Relaxed structures from a DFT study of the reaction AlCl3* → AlCl2* + Cl* on Al/Ir-terminated IrAl(110) precovered with 7.8 Cl per nm²

They can include metastable forms and reference structures, such as a clean host or a free molecule. Learned potentials proposed many of the starting structures, and made any amorphous part.

A slab (Al32Cl8Ir32), relaxed in rev-vdW-DF2 with the first 32 atoms held:
72
Lattice="10.4141 0 0 -3.4714 9.8185 0 0 0 25" pbc="T T F"
Ir 0.868 1.227 6
Al 3.471 1.227 6
Ir 6.075 1.227 6
Al 8.678 1.227 6
Al 0 3.682 6
Ir 2.603 3.682 6
Al 5.207 3.682 6
Ir 7.81 3.682 6
Ir -0.868 6.136 6
Al 1.736 6.136 6
Ir 4.339 6.136 6
Al 6.943 6.136 6
Al -1.736 8.591 6
Ir 0.868 8.591 6
Al 3.471 8.591 6
Ir 6.075 8.591 6
Al 0 0 8.126
Ir 2.603 0 8.126
Al 5.207 0 8.126
Ir 7.81 0 8.126
Ir -0.868 2.455 8.126
Al 1.736 2.455 8.126
Ir 4.339 2.455 8.126
Al 6.943 2.455 8.126
Al -1.736 4.909 8.126
Ir 0.868 4.909 8.126
Al 3.471 4.909 8.126
Ir 6.075 4.909 8.126
Ir -2.603 7.364 8.126
Al 0 7.364 8.126
Ir 2.603 7.364 8.126
Al 5.207 7.364 8.126
Ir 0.854 1.236 10.211
Al 3.47 1.23 10.238
Ir 6.071 1.233 10.218
Al -0.011 3.681 10.247
Ir 2.599 3.686 10.223
Al 5.207 3.696 10.25
Ir 7.792 3.695 10.235
Ir -0.876 6.14 10.221
Al 1.722 6.134 10.25
Ir 4.317 6.153 10.202
Al -1.733 8.6 10.241
Ir 0.869 8.59 10.226
Ir 6.068 8.597 10.227
Al 8.671 1.231 10.251
Al 6.935 6.143 10.252
Al 3.465 8.599 10.255
Ir 2.438 0.141 12.224
Ir 7.639 0.108 12.249
Ir 4.208 2.562 12.224
Ir 9.376 2.558 12.247
Ir 0.697 5.013 12.239
Ir 7.681 7.49 12.228
Ir 5.902 5.052 12.261
Ir 2.499 7.415 12.287
Al 3.378 4.992 12.538
Al 5.1 7.433 12.543
Al 5.118 0.073 12.568
Al 10.312 0.081 12.59
Al 1.632 2.531 12.569
Al 6.841 2.528 12.624
Al 8.584 4.994 12.588
Al -0.085 7.44 12.593
Cl 1.929 4.272 14.337
Cl 0.112 9.399 14.325
Cl -0.041 1.81 14.406
Cl 5.301 2.046 14.408
Cl 7.084 4.465 14.377
Cl -1.593 6.929 14.386
Cl 5.22 8.97 14.356
Cl 2.553 7.328 14.684
